* Ga$_7$Te$_{10}$ [R32, no. 155], Na replacing Ga ($\mathrm{Na_{Ga}}$) (site 1 of 3), 1 out of 14: DFT-r2SCAN lattice constant a 14.73 Å, lattice constant c 18.07 Å, mean distance from the doped site to its 4 nearest neighbours 3.158 Å, change in volume per atom 2.205 %
* Li$_7$Mn$_5$O$_{12}$ [P2/m, no. 10], Ru replacing Mn ($\mathrm{Ru_{Mn}}$) (site 1 of 3), 1 out of 10: DFT-PBEsol density of states within about 0.4 eV of the Fermi level 0.286 states/eV per atom, spin polarisation near the Fermi level -90.54 %, net spin moment of the cell 23 μB, largest spin moment on one atom 2.270 μB
* Ca$_2$MgIn$_3$Zn$_8$ [P-4m2, no. 115]: MS0 (remark: doubtful) density of states within about 0.4 eV of the Fermi level 0.363 states/eV per atom
* ScPd$_7$As$_2$(100) slab [I4/mmm, no. 139], 4.0-Å-thick slab: DFT-PBEsol density of states within about 0.2 eV of the Fermi level 0.530 states/eV per atom
* Nb$_5$MoSn$_2$ [P-4m2, no. 115], neutral C at an interstitial site ($\mathrm{C_{i}}$), supercell of 32 atoms: DFT-PBEsol density of states within about 0.4 eV of the Fermi level 0.822 states/eV per atom
* ZrCo$_3$B$_2$ [R-3m, no. 166], Ti replacing Zr ($\mathrm{Ti_{Zr}}$) (site 1 of 2), 1 out of 6: PET-OMAD-S (machine-learned potential) substitution energy 0.2 eV
* Fe5Zn [Cmmm], (010) surface, 17.8 Å film: MS-PBEl work function 4.6 eV
* Ag8Al3 [C2/m]: MACE-MPA-0 (machine-learned potential) (remark: without LO-TO splitting) highest zone-center phonon frequency 203 cm⁻¹
* Ta$_3$Nb$_4$(110) slab [I4/mmm, no. 139], 11.6-Å-thick slab: DFT-PBEsol work function 4.7 eV
* rhombohedral barium bismuthate, Mn replacing Bi ($\mathrm{Mn_{Bi}}$) (site 2 of 2), 1 out of 6: DFT-PBEsol substitution energy -1.6 eV
* zinc-blende SiGe [F-43m], H substituting for Ge, 1 in 27: DFT-PBEsol (remark: doubtful) substitution energy 2.4 eV
* lead hafnate (PbHfO$_3$) [P2$_1$/m, no. 11], (010) face, 8.6-Å-thick slab: HSEsol electron affinity 2.0 eV